W2MoCrC4 (No. 189) was studied in vdW-DF2, where its density of states within about 0.4 eV of the Fermi level equals 0.359 states/eV per atom.

SrCu2SiS4 (I-42m) was studied in PET-OMAD-S (machine-learned potential), where its shear modulus (Hill average) equals 21.35 GPa, its Young's modulus (Hill average) equals 57.46 GPa, its elastic constant C11 equals 117.5 GPa, its elastic constant C12 equals 71.49 GPa, its elastic constant C13 equals 54.16 GPa and its elastic constant C33 equals 52.47 GPa.